Q: What does PBEsol give for Sr$_{2}$Au$_{4}$ZnAgAl$_{4}$ in #12 (pressurized to 1 GPa)?
A: The minimum optical phonon frequency ω$_{min}$ at the Γ point (imaginary modes negative) is 43.86 cm⁻¹.

Q: What does SevenNet-0 (machine-learned potential) give for delta-WN in P-6m2 (+1% biaxial strain in the (10-10) plane)?
A: The minimum optical phonon frequency ω$_{min}$ at the Γ point (imaginary modes negative) is 263.6 cm⁻¹.

Task: estimate the LDA result for P$_{2}$Se in #11 (+1.5% isotropic strain within the (001) plane).
Answer: minimum optical phonon frequency ω$_{min}$ at the Γ point (imaginary modes negative) 72.08 cm⁻¹

Q: What does PET-OMAD-S (machine-learned potential) give for Li$_{7}$Zn in #225?
A: The minimum optical phonon frequency ω$_{min}$ at the Γ point (imaginary modes negative) is 80.19 cm⁻¹.